Simulation summary

crystal; space group; case; functional; calculated band-gap energy [eV]
PdPtSe4; P21/c; -; DFT-r2SCAN; 0.00
MnRhNiGa(110); #216; 8.3 Å film; DFT-r2SCAN; 0.00
TiTaSn; -; (001) film, about 7 Å thick, with Pb for the outermost Sn; HISS; 0.00
Y2CSe; #166; -; DFT-HSE06; 0.36